DFT results

B4N3P (Imm2, no. 44) was studied in PBEsol+D3(BJ) (remark: doubtful), where its hole conductivity effective mass (directional harmonic mean) equals 0.432 mₑ.
BiGaS3 (P21/m, no. 11) was studied in DFT-PBEsol, where its hole conductivity effective mass (directional harmonic mean) equals 1.701 mₑ.
InGaAl4N6 (Cm, no. 8) was studied in DFT-PBEsol (remark: doubtful), where its hole conductivity effective mass (directional harmonic mean) equals 0.871 mₑ.
wurtzite MgTe (P63mc) (+3% biaxial strain in the (10-10) plane) was studied in DFT-PBEsol, where its hole conductivity effective mass (directional harmonic mean) equals 0.460 mₑ.
B12PbSn (P4/mmm, no. 123) (at 3 gigapascals) was studied in PW91 (remark: doubtful), where its hole conductivity effective mass (directional harmonic mean) equals 0.407 mₑ.
WMoSeTe3 (P3m1, no. 156) ((0001) in-plane biaxial strain of +0.5%) was studied in DFT (LDA), where its hole conductivity effective mass (directional harmonic mean) equals 1.285 mₑ.
ordered InSe0.25S0.75 (P3m1, no. 156) was studied in PBE+D3(BJ), where its hole conductivity effective mass (directional harmonic mean) equals 0.224 mₑ, its G_Hill equals 15.73 GPa, its VRH-averaged elastic modulus E equals 40.01 GPa, its C11 equals 70.80 GPa and its C12 equals 23.34 GPa.
Ca3SnI8 (P3m1, no. 156) ((0001) in-plane biaxial strain of -0.5%) was studied in rev-vdW-DF2 (remark: doubtful), where its hole conductivity effective mass (directional harmonic mean) equals 2.190 mₑ.